Relaxed structures from a DFT study of these cases:
- an O vacancy with added H near the interface of amorphous Al2O3 on β-Ga2O3(-201)
- an O vacancy near the interface of amorphous Al2O3 on β-Ga2O3(-201)

They can include metastable forms and reference structures, such as a clean host or a free molecule. Learned potentials proposed many of the starting structures, and made any amorphous part.

A periodic cell (Al48Ga60HO161, charge +2, net moment 1 μB), relaxed in r2SCAN:
270
Lattice="10.5862 0 0 0.3246 10.5813 0 0 0 25.3893" pbc="T T T"
Al 0.465 9.935 0.018
Ga 5.978 8.676 0.117
Ga 3.69 6.651 0.193
Ga 9.887 2.255 0.335
Ga 7.834 0.138 0.409
Ga 1.697 4.232 0.427
O 3.381 4.853 0.828
O 5.453 6.939 0.79
O 7.603 9.077 1.048
O 0.989 2.676 1.095
O 6.219 4.012 1.148
O 0.404 5.514 1.072
O 4.769 9.94 1.102
O 9.596 0.465 1.182
O 3.885 1.904 1.232
O 8.397 6.131 1.159
O 6.655 1.422 1.265
O 2.626 7.673 1.28
O 10.492 8.484 1.31
O 1.854 10.424 1.312
O 8.833 3.378 1.417
Ga 6.472 5.874 1.999
Ga 4.349 3.748 2.068
Ga 3.223 9.263 2.137
Ga 2.084 1.592 2.217
Ga 1.048 7.165 2.212
Ga 8.701 8.017 2.171
Ga 5.079 0.782 2.393
Ga 7.274 2.895 2.457
Ga 9.395 4.938 2.459
Ga 10.85 10.104 2.62
O 4.961 5.288 3.123
O 2.783 3.188 3.176
O 7.14 7.343 3.159
O 3.324 0.37 3.29
O 5.513 2.516 3.325
O 9.911 6.704 3.258
O 7.682 4.627 3.354
O 2.071 6.028 3.447
O 4.285 8.187 3.433
O 1.508 8.812 3.381
O 0.637 1.069 3.496
O 9.268 9.435 3.465
O 6.446 10.254 3.517
O 8.317 1.773 3.596
O 10.525 3.938 3.583
Ga 3.801 6.475 3.915
Ga 5.999 8.522 3.979
Ga 7.794 0.105 4.113
Ga 10.004 2.266 4.109
Ga 1.673 4.34 4.05
Ga 3.219 0.498 5.128
Ga 9.787 6.847 5.111
Ga 5.392 2.643 5.169
Ga 7.577 4.75 5.19
Ga 1.431 8.91 5.198
O 4.9 0.96 5.727
O 7.076 3.078 5.775
O 9.272 5.197 5.755
O 3.695 6.578 5.843
O 0.857 7.279 5.789
O 3.074 9.431 5.794
O 1.498 4.457 5.936
O 5.892 8.703 5.887
O 10.839 10.124 5.919
O 7.698 0.262 5.972
O 2.097 1.676 5.99
O 9.866 2.38 5.978
O 4.235 3.812 5.958
O 6.439 5.945 5.955
O 8.657 8.017 5.974
Ga 0.508 1.12 6.861
Ga 4.877 5.356 6.926
Ga 1.937 6.165 6.896
Ga 7.078 7.467 6.95
Ga 4.169 8.319 6.877
Ga 9.256 9.587 6.863
Ga 6.261 10.485 6.94
Ga 8.114 2.022 7.026
Ga 2.693 3.229 6.987
Ga 10.295 4.134 6.99
O 9.393 0.694 7.925
O 2.639 7.664 7.947
O 6.57 1.423 8.028
O 0.903 2.872 7.993
O 8.746 3.546 8.046
O 3.112 4.987 7.98
O 0.365 5.686 8.018
O 5.313 7.121 7.963
O 7.487 9.239 7.955
O 4.714 9.877 7.994
O 3.709 2.164 8.239
O 5.899 4.319 8.22
O 8.105 6.44 8.247
O 1.444 0.011 8.318
O 10.284 8.653 8.358
Ga 3.216 0.482 8.778
Ga 5.403 2.636 8.769
Ga 7.589 4.763 8.793
Ga 9.794 6.88 8.799
Ga 1.544 8.774 8.768
Ga 10.085 0.081 9.491
Ga 0.698 3.048 9.838
Ga 2.935 5.179 9.833
Ga 5.127 7.293 9.815
Ga 7.218 9.447 9.751
O 2.407 3.513 10.407
O 4.618 5.641 10.427
O 6.819 7.768 10.398
O 0.273 1.374 10.497
O 8.937 9.954 10.494
O 5.816 0.062 10.598
O 3.09 0.668 10.647
O 5.271 2.836 10.639
O 10.165 4.276 10.63
O 1.8 6.434 10.632
O 3.928 8.487 10.587
O 1.084 9.23 10.556
O 7.447 4.917 10.668
O 9.661 7.047 10.682
H 8.626 10.525 11.265
Ga 3.489 2.477 11.639
Ga 4.619 10.019 11.625
Ga 1.372 0.35 11.733
Ga 6.381 1.625 11.718
Ga 5.662 4.597 11.687
Ga 0.261 5.774 11.664
Ga 7.851 6.7 11.673
Ga 2.484 7.868 11.735
Ga 8.645 3.799 11.782
Ga 10.129 8.667 11.815
O 7.615 0.427 12.651
O 4.722 1.21 12.715
O 1.996 1.868 12.686
O 4.115 3.994 12.651
O 6.314 6.122 12.674
O 8.503 8.212 12.668
O 2.836 9.613 12.676
O 10.694 10.293 12.65
O 9.716 2.607 12.8
O 6.91 3.359 12.76
O 1.303 4.726 12.837
O 9.109 5.469 12.775
O 0.734 7.555 12.828
O 5.675 8.948 12.806
O 3.484 6.859 12.969
Ga 9.246 0.947 13.388
Ga 0.812 3.065 13.415
Ga 7.346 9.397 13.433
Ga 2.971 5.169 13.489
Ga 5.175 7.31 13.492
Al 4.647 1.242 14.536
Al 2.779 9.752 14.475
Al 6.874 3.422 14.586
Al 9.123 5.544 14.618
Al 0.582 7.656 14.683
O 6.303 1.766 14.939
O 4.441 10.174 14.918
O 8.55 3.912 15.048
O 1.279 0.29 15.126
O 10.767 5.986 15.118
O 9.062 1.003 15.189
O 0.721 2.959 15.228
O 5.651 4.575 15.225
O 2.178 8.259 15.201
O 7.25 9.545 15.248
O 2.866 5.073 15.284
O 7.993 6.723 15.315
O 5.325 7.416 15.322
O 3.515 2.344 15.361
O 9.977 8.779 15.409
Al 1.838 1.748 16.021
Al 6.422 6.12 15.961
Al 7.278 0.721 16.139
Al 4.051 3.924 16.127
Al 9.625 2.782 16.231
Al 5.544 9.095 16.182
Al 10.48 10.384 16.199
Al 1.347 5.171 16.474
Al 8.453 8.317 16.452
O 5.616 0.183 17.033
O 7.934 2.324 17.009
Al 2.336 8.341 17.032
O 0.087 1.413 17.121
O 10.461 4.203 17.198
O 8.701 10.238 17.243
O 1.474 6.807 17.337
O 6.736 8.112 17.335
O 3.947 9.093 17.264
O 2.64 4.19 17.444
O 6.934 5.268 17.405
O 1.03 9.509 17.449
O 2.587 1.073 17.55
O 5.087 3.527 17.671
O 9.298 7.202 17.707
Al 4.079 0.184 17.927
Al 6.964 3.417 18.106
Al 1.057 0.473 18.304
Al 8.22 5.938 18.383
Al 3.804 4.119 18.741
Al 0.312 7.411 18.706
Al 7.786 0.517 18.861
Al 10.211 4.096 18.937
O 8.457 4.244 18.994
Al 6.618 8.261 19.126
O 6.63 1.904 19.155
O 10.691 5.743 19.561
O 2.109 7.916 19.585
O 4.372 0.447 19.669
O 4.17 5.567 19.662
O 7.479 6.801 19.728
O 4.917 8.339 19.712
O 7.542 9.617 19.722
O 0.471 2.857 19.85
O 9.154 0.679 19.894
O 10.301 8.582 19.925
O 1.174 0.172 19.962
O 3.488 2.931 20.004
Al 3.602 7.178 20.123
Al 5.219 2.063 20.28
Al 1.941 3.056 20.823
Al 1.236 9.104 20.848
Al 4.414 9.713 20.798
Al 10.533 1.266 20.917
Al 9.062 9.588 20.884
O 5.818 3.717 20.954
Al 5.031 5.296 21.337
Al 0.327 5.812 21.312
Al 7.987 6.485 21.403
O 1.663 4.648 21.667
O 9.244 5.229 21.841
O 4.085 6.856 21.805
O 2.915 9.414 21.763
O 8.652 8.02 21.929
O 10.605 10.228 21.928
O 5.408 1.469 21.973
O 1.571 1.813 21.957
O 0.92 7.318 21.99
O 6.407 6.232 22.079
O 5.541 9.311 22.089
O 9.499 2.2 22.238
O 8.148 10.538 22.321
Al 6.164 0.061 22.747
Al 5.613 3.131 22.754
O 4.294 4.399 22.759
Al 5.485 7.634 22.826
Al 8.897 3.727 22.895
Al 9.262 0.64 23.216
Al 2.653 4.748 23.164
O 7.198 3.697 23.483
Al 3.108 9.398 23.554
Al 1.743 1.708 23.678
Al 0.988 7.363 23.725
Al 8.631 8.282 23.676
O 6.923 7.954 23.995
O 3.059 0.519 24.099
O 2.069 3.395 24.15
O 2.195 6.117 24.216
O 9.875 7.033 24.236
O 4.271 8.144 24.192
O 1.531 8.943 24.264
O 0.241 1.021 24.364
O 5.274 2.415 24.403
O 9.761 4.131 24.414
O 9.412 9.721 24.41
O 6.207 10.492 24.505
O 8.263 1.668 24.679
Al 4.493 0.969 25.129
Al 6.826 2.875 25.127
Al 9.59 5.651 25.287

A periodic cell (Al48Ga60HO161, charge +3), relaxed in r2SCAN:
270
Lattice="10.5862 0 0 0.3246 10.5813 0 0 0 25.3893" pbc="T T T"
Al 0.467 9.934 0.022
Ga 5.982 8.676 0.125
Ga 3.694 6.651 0.194
Ga 9.893 2.257 0.339
Ga 7.839 0.137 0.416
Ga 1.702 4.233 0.423
O 3.385 4.854 0.834
O 5.456 6.942 0.802
O 0.995 2.681 1.103
O 0.406 5.514 1.079
O 7.605 9.079 1.062
O 4.772 9.939 1.111
O 9.601 0.467 1.191
O 3.891 1.903 1.238
O 6.225 4.009 1.151
O 8.4 6.131 1.167
O 6.66 1.419 1.274
O 2.635 7.671 1.288
O 10.495 8.486 1.319
O 1.86 10.425 1.32
O 8.847 3.374 1.435
Ga 6.479 5.875 2.001
Ga 4.356 3.748 2.067
Ga 3.23 9.264 2.14
Ga 2.092 1.593 2.218
Ga 1.054 7.165 2.208
Ga 8.706 8.019 2.177
Ga 5.087 0.78 2.393
Ga 7.28 2.894 2.455
Ga 9.402 4.94 2.461
Ga 10.856 10.105 2.625
O 4.971 5.286 3.131
O 2.794 3.187 3.185
O 7.148 7.342 3.175
O 3.336 0.372 3.301
O 5.523 2.513 3.334
O 9.916 6.707 3.264
O 7.687 4.628 3.359
O 1.516 8.813 3.386
O 0.647 1.07 3.506
O 2.075 6.037 3.456
O 4.29 8.195 3.453
O 9.276 9.435 3.48
O 6.446 10.259 3.536
O 8.315 1.78 3.614
O 10.527 3.949 3.6
Ga 3.81 6.478 3.908
Ga 1.681 4.345 4.039
Ga 6.009 8.524 3.987
Ga 7.798 0.107 4.116
Ga 10.009 2.27 4.095
Ga 3.245 0.493 5.135
Ga 9.794 6.859 5.11
Ga 5.414 2.635 5.173
Ga 7.582 4.758 5.186
Ga 1.443 8.908 5.198
O 4.915 0.965 5.769
O 7.088 3.091 5.803
O 9.272 5.214 5.769
O 3.709 6.579 5.848
O 0.863 7.282 5.806
O 3.075 9.439 5.822
O 1.515 4.461 5.933
O 5.906 8.709 5.906
O 10.852 10.122 5.924
O 7.705 0.268 5.982
O 2.124 1.667 6.014
O 9.882 2.388 5.976
O 4.264 3.81 5.971
O 6.461 5.949 5.982
O 8.667 8.019 5.996
Ga 0.517 1.117 6.849
Ga 4.896 5.36 6.926
Ga 1.954 6.169 6.891
Ga 4.188 8.318 6.871
Ga 9.262 9.594 6.855
Ga 8.134 2.021 7.022
Ga 2.72 3.233 6.972
Ga 10.31 4.138 6.952
Ga 7.092 7.482 6.975
Ga 6.282 10.479 6.976
O 9.414 0.704 7.918
O 0.925 2.886 7.973
O 3.13 4.994 7.977
O 0.387 5.663 8.047
O 5.331 7.125 7.97
O 2.67 7.659 7.964
O 7.501 9.254 7.999
O 4.713 9.882 8.014
O 6.608 1.425 8.068
O 8.782 3.536 8.073
O 3.721 2.191 8.274
O 5.912 4.325 8.252
O 8.122 6.451 8.274
O 10.352 8.639 8.338
O 1.429 0.06 8.364
Ga 3.223 0.502 8.765
Ga 5.428 2.633 8.771
Ga 7.615 4.766 8.775
Ga 9.821 6.887 8.802
Ga 1.6 8.8 8.766
Ga 10.352 10.557 9.465
Ga 0.707 3.202 9.754
Ga 2.957 5.217 9.817
Ga 5.149 7.318 9.808
Ga 7.347 9.491 9.838
O 2.411 3.544 10.393
O 4.639 5.653 10.421
O 6.822 7.796 10.421
O 0.154 1.474 10.464
O 9.023 9.883 10.503
O 1.8 6.447 10.627
O 3.917 8.475 10.591
O 1.134 9.293 10.558
O 5.826 0.063 10.653
O 3.076 0.665 10.653
O 5.358 2.78 10.667
O 10.155 4.306 10.669
O 7.462 4.86 10.672
O 9.643 7.048 10.69
H 10.183 1.788 11.238
Ga 3.443 2.466 11.628
Ga 5.662 4.574 11.645
Ga 4.612 9.968 11.617
Ga 0.268 5.85 11.687
Ga 7.829 6.753 11.68
Ga 1.417 0.255 11.759
Ga 2.47 7.854 11.754
Ga 10.027 8.758 11.765
Ga 6.239 1.534 11.871
Ga 8.652 3.946 11.883
O 1.915 1.864 12.614
O 9.69 2.511 12.591
O 4.111 3.97 12.618
O 10.696 10.336 12.644
O 6.971 3.259 12.711
O 6.317 6.08 12.666
O 8.48 8.219 12.715
O 2.851 9.577 12.706
O 7.497 0.478 12.768
O 4.606 1.193 12.768
O 1.276 4.715 12.828
O 9.11 5.525 12.815
O 0.697 7.597 12.797
O 5.649 8.912 12.818
O 3.474 6.822 12.965
Ga 9.17 0.9 13.39
Ga 0.761 3.053 13.383
Ga 2.957 5.134 13.484
Ga 5.166 7.266 13.503
Ga 7.304 9.397 13.454
Al 2.773 9.725 14.512
Al 4.6 1.222 14.599
Al 6.871 3.395 14.585
Al 9.117 5.566 14.661
Al 0.556 7.679 14.67
O 6.254 1.765 14.94
O 4.43 10.144 14.936
O 8.563 3.9 14.969
O 1.27 0.277 15.119
O 10.765 6.004 15.113
O 9.045 1.013 15.182
O 0.655 2.917 15.174
O 5.651 4.559 15.2
O 2.153 8.241 15.219
O 2.848 5.051 15.274
O 7.97 6.721 15.333
O 5.307 7.395 15.33
O 7.226 9.538 15.269
O 3.463 2.341 15.367
O 9.946 8.79 15.407
Al 1.79 1.737 16.024
Al 6.402 6.103 15.967
Al 4.027 3.913 16.137
Al 7.233 0.727 16.157
Al 9.602 2.777 16.213
Al 5.521 9.082 16.204
Al 10.454 10.384 16.207
Al 1.343 5.194 16.486
Al 8.424 8.32 16.465
O 7.896 2.366 16.948
O 5.575 0.195 17.025
O 0.071 1.421 17.108
Al 2.308 8.342 17.067
O 10.456 4.198 17.17
O 1.448 6.808 17.349
O 3.923 9.09 17.276
O 8.676 10.264 17.251
O 2.628 4.205 17.447
O 6.92 5.263 17.407
O 6.715 8.119 17.353
O 1.001 9.52 17.451
O 2.558 1.071 17.552
O 5.071 3.528 17.66
O 9.277 7.202 17.709
Al 4.048 0.183 17.941
Al 6.952 3.418 18.101
Al 1.028 0.482 18.318
Al 8.207 5.932 18.393
Al 3.797 4.124 18.746
Al 0.289 7.403 18.719
Al 7.778 0.499 18.891
Al 10.211 4.086 18.922
O 8.457 4.231 18.975
O 6.629 1.896 19.137
Al 6.605 8.252 19.148
O 10.677 5.733 19.557
O 2.103 7.919 19.572
O 4.366 0.446 19.674
O 4.167 5.572 19.66
O 7.47 6.79 19.739
O 4.906 8.341 19.721
O 7.536 9.605 19.74
O 0.474 2.846 19.832
O 9.159 0.673 19.896
O 10.292 8.576 19.933
O 1.171 0.163 19.969
O 3.484 2.927 19.997
Al 3.591 7.179 20.132
Al 5.218 2.061 20.278
Al 1.938 3.05 20.819
Al 4.408 9.714 20.809
Al 10.533 1.258 20.93
O 5.817 3.715 20.942
Al 1.231 9.097 20.854
Al 9.061 9.576 20.905
Al 5.028 5.294 21.337
Al 0.32 5.803 21.313
Al 7.982 6.478 21.418
O 1.659 4.641 21.662
O 9.24 5.221 21.844
O 4.078 6.851 21.81
O 2.909 9.405 21.768
O 8.649 8.012 21.939
O 10.602 10.22 21.936
O 5.412 1.466 21.969
O 1.566 1.809 21.955
O 0.919 7.31 21.986
O 6.4 6.227 22.088
O 5.536 9.309 22.098
O 9.499 2.195 22.242
O 8.147 10.534 22.328
Al 6.162 0.057 22.753
Al 5.611 3.127 22.751
O 4.29 4.388 22.75
Al 5.481 7.63 22.835
Al 8.897 3.721 22.901
Al 9.259 0.638 23.226
Al 2.651 4.744 23.159
O 7.196 3.692 23.48
Al 3.105 9.393 23.559
Al 1.743 1.705 23.677
Al 0.987 7.358 23.724
Al 8.629 8.278 23.687
O 6.921 7.952 24.003
O 3.058 0.515 24.1
O 2.069 3.391 24.148
O 2.191 6.109 24.218
O 9.876 7.031 24.24
O 4.267 8.136 24.2
O 1.529 8.937 24.269
O 0.242 1.019 24.369
O 5.271 2.412 24.402
O 9.758 4.126 24.422
O 9.41 9.72 24.419
O 6.206 10.491 24.512
O 8.264 1.669 24.687
Al 4.491 0.968 25.13
Al 6.823 2.872 25.123
Al 9.591 5.649 25.291

A periodic cell (Al48Ga60HO161, charge +1), relaxed in r2SCAN:
270
Lattice="10.5862 0 0 0.3246 10.5813 0 0 0 25.3893" pbc="T T T"
Al 0.462 9.926 0.033
Ga 5.964 8.676 0.125
Ga 3.677 6.649 0.217
Ga 7.827 0.137 0.423
Ga 9.88 2.247 0.353
Ga 1.693 4.228 0.444
O 3.379 4.847 0.827
O 5.445 6.933 0.784
O 7.602 9.068 1.036
O 0.988 2.664 1.09
O 0.401 5.505 1.076
O 4.76 9.945 1.102
O 9.589 0.462 1.184
O 3.882 1.906 1.237
O 6.208 4.01 1.156
O 8.388 6.123 1.164
O 6.649 1.425 1.263
O 2.606 7.682 1.282
O 10.484 8.48 1.312
O 1.845 10.42 1.316
O 8.819 3.375 1.417
Ga 6.456 5.872 2.014
Ga 4.34 3.75 2.087
Ga 2.076 1.591 2.233
Ga 1.038 7.172 2.242
Ga 8.689 8.011 2.183
Ga 3.21 9.264 2.16
Ga 5.065 0.782 2.414
Ga 7.271 2.886 2.477
Ga 9.383 4.932 2.479
Ga 10.839 10.1 2.632
O 4.942 5.295 3.131
O 2.767 3.195 3.175
O 7.12 7.345 3.151
O 3.313 0.375 3.296
O 5.506 2.515 3.333
O 9.894 6.696 3.262
O 7.669 4.621 3.362
O 2.07 6.017 3.43
O 4.281 8.176 3.413
O 1.484 8.815 3.405
O 0.628 1.064 3.495
O 9.255 9.433 3.456
O 6.448 10.245 3.508
O 8.321 1.758 3.61
O 10.519 3.919 3.584
Ga 3.783 6.483 3.947
Ga 5.983 8.521 4
Ga 7.789 0.088 4.145
Ga 1.66 4.345 4.073
Ga 10.009 2.252 4.153
Ga 3.179 0.511 5.149
Ga 9.759 6.849 5.129
Ga 5.372 2.636 5.185
Ga 7.559 4.747 5.205
Ga 1.375 8.934 5.241
O 4.88 0.952 5.719
O 0.848 7.258 5.747
O 3.057 9.421 5.748
O 7.065 3.069 5.772
O 9.257 5.185 5.758
O 1.489 4.475 5.943
O 6.407 5.942 5.94
O 3.663 6.592 5.862
O 8.609 8.023 5.936
O 5.856 8.688 5.885
O 7.671 0.24 5.99
O 2.052 1.701 5.976
O 9.863 2.38 6.008
O 4.226 3.824 5.956
O 10.788 10.15 5.973
Ga 4.846 5.38 6.931
Ga 7.053 7.46 6.933
Ga 4.093 8.335 6.924
Ga 6.244 10.458 6.948
Ga 0.49 1.115 6.991
Ga 8.104 1.996 7.001
Ga 2.666 3.243 6.97
Ga 10.285 4.119 7.004
Ga 1.895 6.218 6.961
Ga 9.235 9.561 6.962
O 7.46 9.181 7.947
O 9.303 0.744 7.99
O 6.531 1.429 8.013
O 0.912 2.89 8.013
O 3.106 5.01 7.991
O 0.352 5.631 8.028
O 5.272 7.112 7.974
O 2.527 7.765 7.959
O 4.709 9.875 7.954
O 8.73 3.52 8.07
O 1.528 0.054 8.219
O 3.703 2.19 8.221
O 5.892 4.339 8.221
O 8.08 6.395 8.236
O 10.268 8.491 8.201
Ga 3.236 0.484 8.734
Ga 5.378 2.669 8.738
Ga 7.582 4.736 8.824
Ga 9.779 6.826 8.793
Ga 1.371 8.948 8.758
Ga 9.077 0.937 9.847
Ga 5.138 7.225 9.835
Ga 7.391 9.21 9.787
Ga 0.778 3.025 9.872
Ga 2.982 5.122 9.854
O 0.213 1.355 10.4
O 2.502 3.44 10.42
O 4.68 5.542 10.435
O 6.858 7.579 10.407
O 9.053 9.734 10.364
O 6.18 10.421 10.489
O 3.1 0.628 10.589
O 5.497 2.685 10.647
O 1.859 6.354 10.649
O 4.018 8.44 10.62
O 1.249 9.087 10.621
O 10.238 4.262 10.677
O 7.48 4.742 10.727
O 9.652 6.978 10.672
Ga 6.884 1.321 10.934
Ga 1.317 0.275 11.587
Ga 10.084 8.746 11.649
Ga 4.634 10.019 11.633
Ga 3.543 2.347 11.672
Ga 5.708 4.508 11.72
Ga 0.323 5.827 11.67
Ga 2.479 7.896 11.654
Ga 7.875 6.708 11.765
Ga 8.758 3.882 11.856
O 1.928 1.807 12.594
O 4.152 3.92 12.645
O 10.676 10.296 12.624
O 7.469 0.581 12.698
O 4.576 1.1 12.699
O 6.324 6.063 12.702
O 8.499 8.26 12.673
O 2.834 9.607 12.653
O 9.696 2.588 12.783
O 9.121 5.516 12.81
O 0.673 7.557 12.777
O 5.678 8.921 12.812
O 1.301 4.705 12.86
O 3.473 6.84 12.936
H 6.801 2.45 12.973
O 7.025 3.4 13.007
Ga 9.184 0.91 13.326
Ga 0.82 3.015 13.364
Ga 2.992 5.14 13.444
Ga 7.325 9.478 13.375
Ga 5.163 7.286 13.465
Al 2.764 9.772 14.418
Al 4.611 1.224 14.464
Al 9.17 5.607 14.634
Al 0.56 7.717 14.594
O 6.245 1.719 14.914
O 4.416 10.165 14.937
Al 7.02 3.34 15.046
O 1.276 0.296 15.139
O 8.714 3.978 15.063
O 0.217 6.058 15.125
O 9.051 1.028 15.152
O 0.761 2.943 15.191
O 2.148 8.289 15.163
O 7.246 9.54 15.232
O 5.704 4.551 15.329
O 2.904 5.075 15.255
O 7.995 6.734 15.335
O 5.31 7.409 15.311
O 3.526 2.345 15.357
O 9.959 8.812 15.406
Al 1.877 1.752 15.989
Al 6.412 6.151 15.989
Al 7.2 0.683 16.112
Al 4.069 3.93 16.126
Al 9.719 2.841 16.168
Al 5.51 9.095 16.155
Al 10.467 10.429 16.161
Al 8.439 8.299 16.402
Al 1.398 5.232 16.45
O 7.734 2.532 16.74
O 5.59 0.162 17.042
Al 2.305 8.383 16.974
O 10.617 1.45 17.126
O 10.537 4.228 17.182
O 6.729 8.111 17.323
O 3.917 9.093 17.268
O 8.658 10.35 17.257
O 2.671 4.234 17.433
O 6.924 5.313 17.449
O 1.503 6.841 17.354
O 1 9.539 17.442
O 2.561 1.091 17.552
O 5.088 3.52 17.713
O 9.306 7.227 17.702
Al 4.05 0.18 17.916
Al 6.942 3.462 18.108
Al 1.02 0.503 18.297
Al 8.255 5.949 18.39
Al 0.327 7.435 18.709
Al 3.801 4.133 18.752
Al 7.778 0.47 18.894
Al 10.252 4.104 18.911
O 8.494 4.224 18.938
O 6.68 1.906 19.115
Al 6.613 8.243 19.117
O 10.684 5.754 19.558
O 2.091 7.917 19.627
O 4.383 0.456 19.655
O 4.168 5.578 19.671
O 7.497 6.796 19.735
O 4.914 8.34 19.711
O 7.535 9.588 19.745
O 0.481 2.86 19.844
O 9.148 0.669 19.913
O 10.295 8.587 19.937
O 1.165 0.181 19.955
O 3.488 2.937 20.007
Al 3.594 7.187 20.134
Al 5.242 2.069 20.252
Al 1.944 3.055 20.831
Al 4.422 9.723 20.795
Al 10.531 1.265 20.928
O 5.831 3.722 20.931
Al 1.236 9.113 20.855
Al 9.066 9.577 20.913
Al 5.031 5.299 21.335
Al 0.323 5.815 21.314
Al 7.988 6.489 21.417
O 1.661 4.65 21.668
O 9.239 5.225 21.837
O 4.084 6.859 21.813
O 2.921 9.429 21.764
O 5.428 1.472 21.948
O 10.611 10.228 21.938
O 1.566 1.814 21.964
O 0.909 7.314 22.006
O 8.655 8.018 21.951
O 6.403 6.234 22.08
O 5.549 9.315 22.083
O 9.498 2.2 22.241
O 8.151 10.541 22.326
Al 5.615 3.124 22.749
O 4.29 4.385 22.739
Al 6.166 0.063 22.75
Al 5.48 7.641 22.833
Al 8.895 3.725 22.902
Al 9.261 0.641 23.232
Al 2.654 4.75 23.168
O 7.193 3.694 23.483
Al 3.103 9.405 23.559
Al 1.737 1.712 23.69
Al 0.984 7.36 23.74
Al 8.627 8.273 23.703
O 6.915 7.952 23.999
O 3.055 0.525 24.102
O 2.065 3.4 24.153
O 2.203 6.122 24.216
O 9.872 7.026 24.25
O 4.269 8.158 24.192
O 1.526 8.944 24.264
O 0.236 1.02 24.368
O 5.272 2.407 24.395
O 9.755 4.132 24.414
O 9.413 9.717 24.413
O 6.2 10.491 24.503
O 8.258 1.663 24.68
Al 4.49 0.965 25.144
Al 6.817 2.872 25.142
Al 9.585 5.642 25.304
